Relaxed structures from a DFT study of Si on Se's site in free-standing monolayer 1T-ZrSe2

They can include metastable forms and reference structures, such as a clean host or a free molecule. Learned potentials proposed many of the starting structures, and made any amorphous part.

A slab (Se71SiZr36, charge +1, net moment 1 μB), relaxed in r2SCAN+rVV10:
108
Lattice="22.7573 0 0 -11.3786 19.7084 0 0 0 19" pbc="T T F"
Se 20.854 0.871 7.635
Se 18.604 4.617 7.641
Se 16.955 1.085 7.814
Se 7.589 17.368 7.913
Se 3.747 17.467 7.945
Se 13.183 1.131 8
Se 15.02 4.473 7.99
Se 1.882 14.202 8.049
Se 11.424 17.371 7.973
Se 9.445 1.132 8.116
Se 0.059 4.285 8.132
Se 11.33 4.444 8.121
Se 3.95 4.486 8.066
Se -1.832 7.64 8.059
Se 1.959 7.669 8.074
Se 5.793 7.721 8.147
Se 17.004 7.745 8.095
Se -3.82 10.948 8.138
Se 0.005 10.938 8.067
Se 3.833 10.936 8.094
Se -1.929 14.226 8.103
Se 5.708 14.169 8.051
Se 9.521 14.193 8.131
Se -3.823 17.528 8.119
Se -0.051 17.515 8.05
Se 5.691 1.134 8.152
Se 1.902 1.221 8.174
Se 7.621 4.431 8.162
Se 9.515 7.704 8.202
Se 13.255 7.718 8.184
Se 7.639 10.955 8.156
Se 11.401 10.962 8.22
Se 15.163 10.964 8.209
Se -5.712 14.23 8.179
Se 13.286 14.227 8.201
Se -7.591 17.521 8.156
Zr 20.384 3.131 8.743
Zr 11.347 19.498 9.312
Zr 7.463 19.611 9.295
Zr 16.885 3.282 9.406
Zr 3.718 19.68 9.445
Zr 18.92 6.556 9.482
Zr 5.636 16.389 9.525
Zr 13.217 3.293 9.623
Zr 0.08 6.631 9.634
Zr -1.893 9.85 9.628
Zr 1.922 9.887 9.637
Zr -0.011 13.133 9.636
Zr 3.782 13.142 9.629
Zr 1.86 16.408 9.575
Zr 9.423 16.358 9.642
Zr -0.029 19.696 9.616
Zr 5.838 3.314 9.745
Zr 9.516 3.298 9.724
Zr 2.261 3.414 9.675
Zr 15.132 6.596 9.699
Zr 3.879 6.652 9.68
Zr 5.714 9.879 9.725
Zr -3.786 13.139 9.706
Zr 7.578 13.115 9.702
Zr -5.673 16.428 9.717
Zr -1.904 16.416 9.665
Zr -7.574 19.705 9.684
Zr -3.79 19.702 9.689
Zr 7.629 6.616 9.778
Zr 11.377 6.599 9.776
Zr -5.671 9.85 9.764
Zr 9.508 9.877 9.79
Zr 13.282 9.872 9.801
Zr -7.567 13.119 9.781
Zr 11.387 13.142 9.783
Zr -9.438 16.378 9.763
Si -0.364 3.374 10.364
Se 19.011 2.194 10.73
Se -1.817 5.17 11.006
Se 5.699 18.664 10.999
Se 9.452 18.758 10.964
Se 15.206 2.156 11.075
Se 17.132 5.38 11.078
Se 1.929 18.62 11.118
Se -9.637 18.716 11.137
Se 11.407 2.159 11.231
Se 1.991 5.578 11.243
Se -3.745 8.639 11.188
Se 0.01 8.741 11.205
Se -1.872 12.011 11.226
Se 1.895 12.053 11.207
Se 0.018 15.33 11.202
Se 3.789 15.363 11.151
Se 7.537 15.405 11.198
Se -1.88 18.613 11.229
Se 3.834 2.199 11.305
Se 7.618 2.181 11.312
Se 13.31 5.433 11.263
Se 5.721 5.506 11.294
Se 9.508 5.468 11.324
Se 15.2 8.722 11.318
Se 3.791 8.814 11.265
Se 7.583 8.796 11.332
Se -5.657 12.046 11.318
Se 5.668 12.1 11.257
Se 9.459 12.089 11.326
Se -3.776 15.335 11.267
Se -7.582 15.371 11.33
Se 11.326 15.391 11.269
Se -5.707 18.639 11.271
Se 11.388 8.768 11.365
Se 13.281 12.067 11.358

A slab (Se71SiZr36, charge +1, net moment 1 μB), relaxed in r2SCAN+rVV10:
108
Lattice="22.7573 0 0 -11.3786 19.7084 0 0 0 19" pbc="T T F"
Se 18.677 4.545 7.639
Se 20.885 0.984 7.679
Se 0.108 4.416 7.676
Se 1.881 1.103 7.867
Se 17.028 1.104 7.919
Se 3.979 4.476 7.865
Se -1.925 7.694 7.917
Se 1.993 7.715 7.94
Se 11.388 17.311 7.868
Se 7.59 17.41 7.941
Se 5.735 1.119 8.007
Se 15.063 4.44 8.018
Se 16.961 7.728 8.017
Se 0.006 10.966 8.01
Se -7.584 17.467 8.008
Se -3.79 17.517 8.045
Se 3.782 17.505 8.011
Se 9.491 1.124 8.09
Se 13.248 1.126 8.056
Se 7.62 4.416 8.115
Se 11.357 4.416 8.131
Se 5.748 7.688 8.109
Se 7.61 10.935 8.148
Se 15.129 10.949 8.131
Se -3.834 10.957 8.054
Se 3.834 10.951 8.08
Se -5.711 14.212 8.09
Se -1.908 14.235 8.059
Se 1.902 14.231 8.059
Se 5.708 14.198 8.081
Se 9.492 14.171 8.11
Se 13.261 14.186 8.116
Se -0.006 17.529 8.06
Se 9.485 7.681 8.187
Se 13.224 7.694 8.154
Se 11.366 10.938 8.187
Zr 20.708 3.374 8.743
Zr 2.108 3.416 9.162
Zr 11.372 19.461 9.167
Zr 0.053 6.61 9.33
Zr 7.579 19.643 9.332
Zr 17.014 3.342 9.42
Zr 18.887 6.589 9.418
Zr 3.791 0 9.474
Zr -1.908 9.86 9.55
Zr 15.163 0.009 9.552
Zr 5.771 3.27 9.634
Zr 3.84 6.649 9.616
Zr 1.886 9.89 9.581
Zr -3.791 13.143 9.633
Zr -0.01 13.147 9.61
Zr 3.78 13.147 9.633
Zr 9.437 16.343 9.617
Zr -9.429 16.359 9.635
Zr -5.674 16.428 9.61
Zr -1.892 16.422 9.631
Zr 1.885 16.43 9.612
Zr 5.654 16.415 9.582
Zr -3.789 19.694 9.611
Zr -0.002 19.706 9.635
Zr 9.512 3.285 9.694
Zr 13.269 3.286 9.672
Zr 7.602 6.577 9.744
Zr 15.127 6.595 9.663
Zr -5.694 9.859 9.671
Zr 5.702 9.877 9.705
Zr -7.571 13.113 9.694
Zr 7.572 13.116 9.705
Zr 11.38 13.12 9.745
Zr 11.367 6.577 9.756
Zr 9.486 9.851 9.778
Zr 13.263 9.86 9.757
Se 19.167 2.27 10.812
Se -1.864 5.26 10.811
Se 1.811 5.347 10.936
Se 9.55 18.75 10.939
Se 3.634 2.239 10.981
Se -0.013 8.641 11.05
Se -9.602 18.726 10.984
Se 15.266 2.208 11.115
Se 17.136 5.436 11.076
Se -3.761 8.668 11.114
Se -5.76 18.654 11.13
Se 5.786 18.684 11.051
Se 7.546 2.168 11.226
Se 11.39 2.171 11.239
Se 5.629 5.455 11.205
Se 3.737 8.738 11.209
Se -5.667 12.044 11.238
Se -1.89 11.999 11.164
Se 1.878 12.023 11.182
Se -3.8 15.336 11.192
Se 0.005 15.326 11.192
Se -7.586 15.373 11.226
Se 3.802 15.355 11.183
Se 7.577 15.387 11.21
Se 11.366 15.39 11.206
Se -1.907 18.616 11.193
Se 1.938 18.63 11.165
Se 9.47 5.453 11.299
Se 13.308 5.46 11.262
Se 15.201 8.739 11.262
Se 7.551 8.761 11.306
Se 11.379 8.759 11.34
Se 5.656 12.063 11.254
Se 9.463 12.073 11.306
Se 13.288 12.064 11.299
Si -1.309 2.946 11.361

A slab (Se71SiZr36, charge +1, net moment 1 μB), relaxed in r2SCAN+rVV10:
108
Lattice="22.7573 0 0 -11.3786 19.7084 0 0 0 19" pbc="T T F"
Se 20.767 1.038 7.598
Se 16.989 1.095 7.824
Se 1.883 1.153 7.796
Se 0.047 4.336 7.794
Se 18.842 4.415 7.77
Se 3.989 4.493 7.82
Se 7.549 17.442 7.831
Se 11.348 17.388 7.781
Se 5.731 1.138 7.93
Se 15.121 4.409 7.945
Se -1.911 7.66 7.895
Se 1.959 7.679 7.933
Se -7.599 17.504 7.901
Se -3.794 17.519 7.949
Se 3.764 17.496 7.923
Se 9.49 1.126 7.987
Se 13.244 1.12 7.966
Se 7.631 4.421 8.023
Se 11.382 4.411 8.04
Se 5.747 7.685 8.028
Se 17.047 7.66 7.98
Se -3.81 10.94 7.966
Se 0.005 10.946 7.951
Se 3.827 10.939 7.997
Se 15.149 10.937 8.02
Se -5.707 14.22 7.969
Se -1.902 14.227 7.967
Se 1.895 14.219 7.967
Se 5.699 14.19 7.98
Se 9.483 14.172 7.962
Se 13.26 14.216 7.991
Se -0.011 17.517 7.961
Se 9.505 7.68 8.087
Se 13.268 7.667 8.054
Se 7.615 10.937 8.053
Se 11.377 10.942 8.062
Zr 20.759 3.281 9.06
Zr 11.325 19.622 9.065
Zr 2.164 3.437 9.16
Zr 7.552 19.688 9.259
Zr 3.795 0.005 9.404
Zr 16.994 3.286 9.388
Zr 0.007 6.567 9.4
Zr 9.45 16.361 9.402
Zr -3.796 6.577 9.497
Zr -1.889 9.847 9.495
Zr 1.891 9.868 9.512
Zr -3.794 13.137 9.534
Zr -0.008 13.138 9.535
Zr 3.779 13.145 9.547
Zr -9.478 16.415 9.507
Zr -5.691 16.431 9.498
Zr -1.9 16.415 9.531
Zr 1.886 16.415 9.525
Zr 5.667 16.419 9.479
Zr -3.783 19.694 9.506
Zr -0.001 19.691 9.535
Zr 3.778 19.686 9.467
Zr 5.804 3.28 9.565
Zr 9.527 3.285 9.597
Zr 13.268 3.269 9.582
Zr 15.167 6.581 9.602
Zr 3.848 6.668 9.569
Zr -5.686 9.856 9.553
Zr 5.714 9.891 9.609
Zr 13.278 9.855 9.63
Zr -7.582 13.139 9.559
Zr 7.571 13.14 9.599
Zr 11.387 13.129 9.616
Zr 7.618 6.586 9.654
Zr 11.391 6.576 9.654
Zr 9.496 9.858 9.662
Se 3.68 2.231 10.941
Se -1.845 5.259 10.871
Se 1.875 5.353 10.941
Se -9.642 18.767 10.878
Se 19.111 2.143 10.955
Se -0.008 8.678 11.038
Se -5.759 18.647 11.038
Se 5.754 18.654 10.973
Se 9.513 18.758 10.955
Se 7.573 2.157 11.134
Se 11.395 2.16 11.15
Se 15.24 2.168 11.051
Se 17.124 5.386 11.051
Se 5.671 5.461 11.133
Se -3.766 8.699 11.079
Se 3.758 8.759 11.141
Se -5.683 12.043 11.115
Se -1.902 12.011 11.088
Se 1.88 12.027 11.1
Se -3.821 15.339 11.088
Se -0.011 15.322 11.096
Se 3.8 15.35 11.091
Se -7.62 15.379 11.086
Se 7.601 15.398 11.066
Se 11.334 15.419 11.065
Se -1.916 18.607 11.093
Se 1.919 18.612 11.084
Se 13.312 5.446 11.168
Se 9.496 5.452 11.202
Se 15.207 8.748 11.163
Se 7.577 8.775 11.209
Se 11.397 8.764 11.214
Se 5.671 12.069 11.163
Se 9.479 12.084 11.182
Se 13.289 12.072 11.169
Si 21.397 1.395 11.402

A slab (Se71SiZr36, charge +1, net moment 3 μB), relaxed in r2SCAN+rVV10:
108
Lattice="22.7573 0 0 -11.3786 19.7084 0 0 0 19" pbc="T T F"
Se 20.81 1.068 7.726
Se 1.88 1.14 7.809
Se 0.028 4.346 7.812
Se 3.981 4.492 7.826
Se 18.816 4.457 7.77
Se 11.369 17.354 7.772
Se 5.733 1.133 7.941
Se 16.996 1.116 7.859
Se -1.929 7.68 7.922
Se 1.949 7.687 7.946
Se 7.566 17.45 7.862
Se -7.592 17.485 7.919
Se 3.764 17.504 7.941
Se 9.487 1.13 8.012
Se 13.237 1.129 7.997
Se 7.627 4.42 8.044
Se 15.082 4.433 7.973
Se 5.742 7.685 8.047
Se 17.02 7.678 8.02
Se -3.823 10.946 8.006
Se 3.823 10.939 8.018
Se -0.003 10.952 7.974
Se 9.481 14.134 7.978
Se -5.709 14.211 8.004
Se -1.908 14.228 7.998
Se 1.891 14.221 7.989
Se 5.697 14.187 8.001
Se 13.26 14.188 8.021
Se -3.793 17.517 7.969
Se -0.015 17.522 7.986
Se 11.37 4.418 8.071
Se 9.498 7.677 8.124
Se 13.251 7.672 8.1
Se 7.611 10.927 8.076
Se 11.37 10.929 8.101
Se 15.136 10.93 8.058
Zr 20.709 3.382 9.077
Zr 11.386 19.533 9.077
Zr 2.162 3.44 9.17
Zr 7.493 19.659 9.279
Zr 16.926 3.332 9.4
Zr 0.006 6.593 9.412
Zr 9.45 16.281 9.405
Zr -7.565 19.706 9.408
Zr -3.821 6.625 9.529
Zr -1.892 9.864 9.527
Zr 1.889 9.875 9.536
Zr -9.449 16.373 9.528
Zr -5.68 16.426 9.523
Zr 1.879 16.417 9.542
Zr 5.65 16.399 9.502
Zr -3.78 19.695 9.53
Zr 3.749 19.691 9.5
Zr 5.8 3.281 9.579
Zr 9.515 3.29 9.633
Zr 13.235 3.278 9.626
Zr 3.844 6.669 9.582
Zr -5.698 9.872 9.6
Zr 5.707 9.883 9.638
Zr -7.576 13.125 9.599
Zr -3.792 13.142 9.57
Zr -0.009 13.144 9.563
Zr 3.773 13.139 9.565
Zr 7.557 13.112 9.631
Zr -1.898 16.417 9.56
Zr -0.012 19.695 9.56
Zr 7.607 6.584 9.68
Zr 11.373 6.579 9.703
Zr 15.141 6.607 9.656
Zr 9.485 9.848 9.705
Zr 13.265 9.85 9.687
Zr 11.394 13.097 9.659
Se 3.669 2.225 10.945
Se -1.858 5.293 10.902
Se 1.863 5.351 10.948
Se -9.62 18.741 10.9
Se 19.094 2.145 10.999
Se 5.743 18.648 10.999
Se 9.508 18.755 10.998
Se 15.24 2.179 11.086
Se 17.115 5.395 11.079
Se -3.765 8.714 11.13
Se -0.01 8.681 11.063
Se -1.898 12.02 11.124
Se 1.881 12.031 11.126
Se -3.817 15.344 11.121
Se -0.005 15.33 11.129
Se -7.611 15.379 11.129
Se 3.8 15.351 11.114
Se 7.608 15.399 11.09
Se 11.333 15.414 11.081
Se -5.762 18.648 11.059
Se -1.918 18.611 11.121
Se 1.916 18.614 11.112
Si 21.349 1.381 11.225
Se 7.558 2.157 11.164
Se 11.384 2.156 11.188
Se 13.301 5.449 11.215
Se 5.656 5.456 11.151
Se 9.477 5.451 11.241
Se 3.749 8.754 11.168
Se 7.562 8.768 11.244
Se 15.206 8.756 11.221
Se -5.678 12.053 11.162
Se 5.661 12.07 11.193
Se 9.472 12.082 11.219
Se 13.289 12.078 11.221
Se 11.385 8.764 11.274

A slab (Se71SiZr36, charge +1, net moment 1 μB), relaxed in r2SCAN+rVV10:
108
Lattice="22.7573 0 0 -11.3786 19.7084 0 0 0 19" pbc="T T F"
Se 1.921 1.072 7.779
Se 20.836 1.082 7.802
Se -0.008 4.409 7.789
Se 5.73 1.115 7.928
Se 17.032 1.116 7.942
Se 3.908 4.444 7.86
Se 18.859 4.439 7.879
Se -1.936 7.687 7.934
Se 1.934 7.686 7.928
Se 11.38 17.4 7.871
Se -7.583 17.472 7.927
Se 7.586 17.478 7.934
Se 9.497 1.118 8.004
Se 13.265 1.119 8.009
Se 7.614 4.401 8.023
Se 15.149 4.4 8.031
Se 5.724 7.674 8.02
Se 17.035 7.672 8.028
Se -3.819 10.947 8.003
Se 3.821 10.948 7.999
Se -0.001 10.957 7.966
Se -5.702 14.21 8.001
Se -1.902 14.23 7.986
Se 1.903 14.231 7.985
Se 5.705 14.213 8
Se 9.491 14.2 8.02
Se 13.269 14.198 8.019
Se -3.785 17.514 7.966
Se 0.001 17.526 7.988
Se 3.788 17.516 7.971
Se 11.382 4.4 8.058
Se 9.495 7.668 8.08
Se 13.266 7.667 8.083
Se 7.607 10.937 8.051
Se 11.381 10.934 8.078
Se 15.153 10.936 8.054
Zr 1.972 3.326 9.206
Zr 20.783 3.325 9.248
Zr 11.381 19.63 9.246
Zr 0.003 6.588 9.42
Zr -7.567 19.697 9.413
Zr 7.57 19.697 9.432
Zr 5.711 3.274 9.54
Zr -3.796 6.592 9.549
Zr 3.8 6.591 9.542
Zr -1.893 9.863 9.528
Zr 1.894 9.864 9.521
Zr 0.001 13.142 9.543
Zr -9.466 16.408 9.536
Zr -5.678 16.419 9.524
Zr -1.891 16.42 9.544
Zr 1.894 16.42 9.546
Zr 5.681 16.419 9.528
Zr 9.469 16.411 9.54
Zr -3.784 19.698 9.526
Zr 3.786 19.699 9.534
Zr 9.487 3.284 9.604
Zr 13.268 3.284 9.611
Zr 17.043 3.279 9.553
Zr 7.592 6.572 9.626
Zr 15.167 6.574 9.634
Zr -5.692 9.859 9.603
Zr 5.694 9.859 9.599
Zr -7.582 13.134 9.601
Zr -3.789 13.139 9.563
Zr 3.791 13.139 9.561
Zr 7.585 13.135 9.599
Zr 11.379 13.134 9.624
Zr 0.001 19.704 9.566
Zr 11.38 6.572 9.658
Zr 9.485 9.853 9.653
Zr 13.273 9.854 9.655
Si 0.022 2.188 10.946
Se 3.676 2.194 10.962
Se 19.078 2.194 10.985
Se -1.843 5.381 10.978
Se 1.847 5.371 10.963
Se -9.535 18.704 10.973
Se 9.54 18.699 10.98
Se 7.548 2.17 11.122
Se 15.207 2.17 11.131
Se 5.646 5.449 11.12
Se 17.111 5.451 11.131
Se -3.759 8.74 11.126
Se 0.003 8.711 11.057
Se 3.761 8.737 11.118
Se -1.887 12.033 11.111
Se 1.889 12.031 11.108
Se -3.799 15.342 11.11
Se 0 15.328 11.112
Se 3.8 15.339 11.111
Se -7.588 15.367 11.119
Se 7.59 15.365 11.121
Se 11.381 15.376 11.121
Se -5.732 18.637 11.054
Se -1.912 18.611 11.112
Se 1.91 18.61 11.115
Se 5.731 18.634 11.064
Se 11.378 2.171 11.16
Se 9.468 5.455 11.194
Se 13.287 5.456 11.198
Se 7.564 8.757 11.19
Se 11.379 8.76 11.221
Se 15.194 8.759 11.195
Se -5.674 12.053 11.156
Se 5.675 12.051 11.152
Se 9.474 12.064 11.19
Se 13.285 12.064 11.191

A slab (Se71SiZr36, charge +2), relaxed in HSE06:
108
Lattice="22.7534 0 0 -11.3767 19.705 0 0 0 19" pbc="T T F"
Se 18.669 4.549 7.641
Se 20.881 0.975 7.663
Se 0.118 4.416 7.672
Se 1.887 1.103 7.858
Se 17.022 1.107 7.912
Se 3.986 4.481 7.881
Se -1.926 7.691 7.919
Se 11.385 17.299 7.874
Se 7.593 17.395 7.945
Se 5.741 1.125 8.013
Se 15.052 4.447 8.023
Se 2.004 7.714 7.953
Se 16.95 7.73 8.026
Se 0.008 10.963 8.025
Se -7.584 17.458 8.01
Se 3.78 17.5 8.021
Se 9.491 1.128 8.099
Se 13.243 1.13 8.06
Se 7.619 4.422 8.137
Se 5.75 7.686 8.134
Se 3.839 10.946 8.099
Se -3.836 10.953 8.064
Se -5.712 14.206 8.098
Se -1.906 14.232 8.069
Se 1.904 14.226 8.07
Se 5.712 14.19 8.096
Se 9.492 14.167 8.13
Se 13.253 14.181 8.134
Se -3.786 17.513 8.056
Se -0.006 17.524 8.068
Se 11.352 4.421 8.154
Se 9.482 7.684 8.218
Se 13.215 7.696 8.174
Se 7.612 10.931 8.184
Se 11.36 10.935 8.217
Se 15.121 10.947 8.155
Zr 20.71 3.368 8.735
Zr 2.112 3.414 9.157
Zr 11.371 19.457 9.151
Zr 0.056 6.6 9.322
Zr 7.583 19.642 9.312
Zr 17.01 3.348 9.406
Zr 18.88 6.582 9.412
Zr 3.795 -0.001 9.463
Zr 15.163 0.008 9.547
Zr 5.77 3.266 9.646
Zr 3.841 6.643 9.633
Zr -1.906 9.853 9.552
Zr 1.884 9.884 9.589
Zr -3.789 13.139 9.64
Zr -0.01 13.142 9.618
Zr 3.779 13.145 9.645
Zr 9.44 16.344 9.626
Zr -9.426 16.36 9.64
Zr -5.671 16.424 9.61
Zr -1.891 16.418 9.637
Zr 1.886 16.427 9.616
Zr 5.655 16.416 9.582
Zr -3.786 19.688 9.613
Zr 0 19.701 9.638
Zr 9.51 3.283 9.705
Zr 13.267 3.284 9.677
Zr 15.122 6.596 9.673
Zr -5.691 9.858 9.679
Zr 5.7 9.875 9.727
Zr -7.569 13.113 9.704
Zr 7.571 13.116 9.724
Zr 7.601 6.574 9.771
Zr 11.365 6.573 9.778
Zr 9.486 9.849 9.811
Zr 13.262 9.861 9.778
Zr 11.379 13.12 9.768
Se 19.161 2.269 10.788
Se -1.866 5.253 10.793
Se 1.806 5.335 10.934
Se 9.553 18.761 10.926
Se 3.633 2.235 10.975
Se -0.013 8.632 11.045
Se -9.603 18.729 10.97
Se 5.791 18.685 11.038
Se 15.269 2.208 11.099
Se 17.14 5.428 11.071
Se -3.759 8.66 11.103
Se -5.759 18.651 11.124
Se 7.548 2.162 11.224
Se 11.391 2.168 11.241
Se 5.624 5.446 11.22
Se 3.734 8.735 11.213
Se -5.664 12.041 11.242
Se -1.887 11.992 11.165
Se 1.878 12.019 11.186
Se -3.799 15.335 11.192
Se 0.008 15.323 11.188
Se -7.581 15.375 11.221
Se 3.805 15.356 11.183
Se 7.576 15.391 11.208
Se 11.367 15.397 11.215
Se -1.905 18.612 11.193
Se 1.944 18.628 11.163
Se 9.473 5.445 11.317
Se 13.31 5.454 11.27
Se 15.204 8.735 11.271
Se 7.548 8.759 11.328
Se 5.656 12.062 11.268
Se 9.461 12.075 11.326
Se 13.292 12.064 11.315
Si -1.316 2.94 11.359
Se 11.382 8.755 11.353

A slab (Se71SiZr36, charge +2), relaxed in HSE06:
108
Lattice="22.7534 0 0 -11.3767 19.705 0 0 0 19" pbc="T T F"
Se 20.747 1.031 7.587
Se 16.975 1.096 7.835
Se 1.889 1.158 7.791
Se 0.051 4.341 7.791
Se 18.827 4.422 7.763
Se 3.997 4.497 7.825
Se 7.541 17.437 7.836
Se 11.347 17.376 7.765
Se 5.731 1.14 7.941
Se -1.919 7.664 7.91
Se 1.957 7.678 7.94
Se -7.596 17.496 7.911
Se 3.756 17.494 7.935
Se 9.485 1.129 8.017
Se 13.231 1.124 7.992
Se 15.097 4.418 7.971
Se 17.029 7.659 8.007
Se -3.819 10.937 7.992
Se -0.002 10.944 7.966
Se 3.825 10.934 8.018
Se 15.141 10.931 8.048
Se -5.71 14.213 7.993
Se -1.91 14.223 7.988
Se 1.888 14.216 7.986
Se 5.693 14.182 7.993
Se 9.478 14.152 7.974
Se 13.251 14.203 8.007
Se -3.796 17.515 7.966
Se -0.017 17.516 7.986
Se 7.632 4.423 8.056
Se 11.375 4.411 8.076
Se 5.75 7.682 8.055
Se 9.5 7.675 8.124
Se 13.258 7.665 8.096
Se 7.612 10.93 8.076
Se 11.371 10.933 8.096
Zr 20.752 3.285 9.038
Zr 11.326 19.615 9.038
Zr 2.166 3.441 9.149
Zr 7.554 19.689 9.25
Zr 3.793 0.007 9.399
Zr 16.976 3.297 9.372
Zr 0.008 6.567 9.398
Zr 9.447 16.346 9.376
Zr -3.797 6.579 9.503
Zr -1.894 9.846 9.51
Zr 1.883 9.866 9.522
Zr -0.014 13.134 9.55
Zr -9.476 16.41 9.504
Zr -5.694 16.425 9.51
Zr -1.906 16.409 9.55
Zr 1.878 16.41 9.538
Zr 5.658 16.413 9.482
Zr -3.788 19.685 9.521
Zr 3.769 19.681 9.481
Zr 5.795 3.277 9.581
Zr 9.513 3.284 9.626
Zr 13.251 3.267 9.616
Zr 15.162 6.587 9.635
Zr 3.842 6.665 9.581
Zr -5.688 9.856 9.579
Zr 5.706 9.882 9.627
Zr -7.582 13.134 9.579
Zr -3.797 13.134 9.555
Zr 3.772 13.139 9.556
Zr 7.562 13.129 9.616
Zr 11.386 13.123 9.634
Zr -0.008 19.685 9.555
Zr 7.612 6.583 9.687
Zr 11.385 6.575 9.694
Zr 9.49 9.855 9.694
Zr 13.271 9.853 9.662
Se 19.117 2.146 10.924
Se 3.67 2.232 10.934
Se -1.846 5.246 10.861
Se 1.871 5.347 10.934
Se -9.653 18.769 10.863
Se 9.52 18.76 10.922
Se -0.009 8.669 11.039
Se -5.769 18.647 11.039
Se 5.76 18.653 10.968
Se 15.252 2.174 11.056
Se 17.125 5.376 11.051
Se 5.659 5.457 11.15
Se -3.76 8.693 11.092
Se -5.686 12.043 11.136
Se -1.902 12.007 11.099
Se 1.878 12.022 11.109
Se -3.825 15.338 11.099
Se -0.011 15.32 11.108
Se 3.801 15.347 11.092
Se -7.625 15.386 11.092
Se 7.611 15.406 11.057
Se 11.323 15.426 11.054
Se -1.923 18.605 11.109
Se 1.918 18.608 11.091
Se 7.564 2.157 11.15
Se 11.389 2.157 11.17
Se 9.488 5.449 11.23
Se 13.309 5.444 11.199
Se 15.205 8.75 11.188
Se 3.754 8.756 11.15
Se 7.567 8.776 11.23
Se 11.393 8.768 11.246
Se 5.667 12.068 11.17
Se 9.473 12.089 11.2
Se 13.283 12.077 11.188
Si 21.397 1.398 11.413

A slab (Se71SiZr36, charge +2, net moment 2 μB), relaxed in HSE06:
108
Lattice="22.7534 0 0 -11.3767 19.705 0 0 0 19" pbc="T T F"
Se 20.814 1.067 7.727
Se 1.876 1.139 7.813
Se 16.999 1.116 7.849
Se 0.03 4.338 7.812
Se 3.992 4.494 7.827
Se 18.813 4.461 7.773
Se 11.372 17.347 7.785
Se 5.732 1.136 7.943
Se -1.929 7.672 7.921
Se 1.955 7.68 7.943
Se 7.574 17.443 7.857
Se -7.594 17.48 7.924
Se 3.768 17.498 7.931
Se 9.485 1.134 8.009
Se 13.237 1.134 7.987
Se 15.076 4.437 7.971
Se 17.019 7.672 8.028
Se -3.822 10.939 8.004
Se -0.002 10.945 7.967
Se 3.829 10.932 8.011
Se 9.486 14.129 7.986
Se -5.71 14.209 8.005
Se -1.908 14.223 7.986
Se 1.892 14.215 7.974
Se 5.706 14.181 7.992
Se 13.257 14.187 8.033
Se -3.795 17.514 7.967
Se -0.015 17.519 7.973
Se 7.628 4.421 8.052
Se 11.369 4.422 8.085
Se 5.747 7.681 8.052
Se 9.503 7.678 8.137
Se 13.253 7.672 8.116
Se 7.619 10.923 8.089
Se 11.374 10.929 8.12
Se 15.133 10.926 8.076
Zr 20.702 3.375 9.072
Zr 11.379 19.526 9.081
Zr 2.172 3.444 9.16
Zr 7.495 19.653 9.271
Zr 3.81 -0.001 9.404
Zr 16.922 3.331 9.379
Zr 0.009 6.584 9.403
Zr 9.45 16.28 9.4
Zr -3.816 6.619 9.53
Zr -1.884 9.857 9.518
Zr 1.89 9.871 9.523
Zr -0.006 13.139 9.547
Zr 3.773 13.136 9.55
Zr -9.448 16.373 9.537
Zr -5.678 16.428 9.518
Zr -1.897 16.413 9.545
Zr 1.88 16.41 9.521
Zr 5.65 16.396 9.487
Zr -3.779 19.69 9.521
Zr -0.01 19.688 9.545
Zr 3.751 19.683 9.481
Zr 5.801 3.28 9.582
Zr 9.515 3.285 9.632
Zr 13.237 3.271 9.623
Zr 3.846 6.669 9.581
Zr -5.687 9.87 9.597
Zr 5.707 9.885 9.634
Zr -7.568 13.128 9.599
Zr -3.786 13.14 9.561
Zr 7.557 13.116 9.631
Zr 7.606 6.582 9.687
Zr 11.371 6.573 9.715
Zr 15.141 6.605 9.666
Zr 9.481 9.847 9.718
Zr 13.266 9.85 9.699
Zr 11.393 13.097 9.673
Se 3.67 2.228 10.938
Se -1.853 5.282 10.894
Se 1.868 5.348 10.938
Se -9.621 18.742 10.9
Se 19.085 2.133 10.989
Se -0.007 8.677 11.049
Se -5.76 18.644 11.049
Se 5.736 18.64 10.982
Se 9.495 18.754 10.996
Se 15.239 2.171 11.062
Se 17.117 5.376 11.07
Se -3.76 8.711 11.118
Se -1.893 12.015 11.107
Se 1.881 12.028 11.108
Se -3.812 15.341 11.106
Se -0.002 15.325 11.102
Se 3.797 15.347 11.093
Se -7.605 15.374 11.121
Se 7.599 15.396 11.075
Se 11.323 15.419 11.083
Se -1.914 18.604 11.105
Se 1.918 18.605 11.089
Si 21.338 1.38 11.238
Se 11.384 2.147 11.177
Se 7.561 2.151 11.153
Se 9.476 5.444 11.243
Se 13.301 5.44 11.217
Se 5.655 5.454 11.152
Se 3.747 8.756 11.154
Se 7.556 8.769 11.244
Se 15.206 8.752 11.22
Se -5.673 12.049 11.156
Se 5.654 12.068 11.182
Se 9.466 12.083 11.224
Se 13.289 12.075 11.223
Se 11.384 8.762 11.273
